1. BiMg2MnO6 [Cmcm, No. 63]: HSE06 calculated bandgap energy 3.51 eV
2. RbLaSiSe4 [P2_1, No. 4]: HSE06 calculated bandgap energy 3.05 eV
3. Cs3Na2CuAs2 [P6_3/mmc, No. 194]: HSE06 calculated bandgap energy 1.02 eV
4. Pb2FePaO8 [Cmmm, No. 65]: HSE06 calculated bandgap energy 2.15 eV